DFT results

Task: estimate the r2SCAN meta-GGA result for AgCa5Sn4 [P4/mmm].
Answer: hyperbolic spectral bandwidth Δ(ħω) 0.01 eV and mean interband ε″ (800–2500 nm) 25